First-principles data

At the r2SCAN level, trigonal MgPd3HgIn (P3m1, No. 156) shows a volume per atom of 17 Å^3/atom.

According to r2SCAN, hexagonal YCo2C2 (P6_3/mmc, No. 194) has a net magnetization of 0.0 Bohr magnetons per atom.

According to r2SCAN, orthorhombic Li5MnO4 (Aea2, No. 41) (remark: the magnetic order is undecided) has a net magnetization of 0.4 Bohr magnetons per atom.

At the r2SCAN+U level, tetragonal NbVO4 (I4_1md, No. 109) shows a density of 5.19 g/cm³ and an energy relative to competing phases of -37 meV atom⁻¹.

According to r2SCAN+rVV10, monoclinic NiSnO2(OH)2 (P2_1, No. 4) has a net magnetization of 0.0 Bohr magnetons per atom.

According to r2SCAN, orthorhombic K2PdAs2 (Cmcm, No. 63) has a density of 3.94 g/cm³, an energy relative to competing phases of -75 meV atom⁻¹ and an E_coh per atom of 2.94 eV/atom.

At the r2SCAN level, tetragonal Rb2HgF4 (I4/mmm, No. 139) shows a computed band gap of 2.4 eV.

According to HSEsol, orthorhombic CuPS3 (C222_1, No. 20) has a net magnetization of 0.0 Bohr magnetons per atom.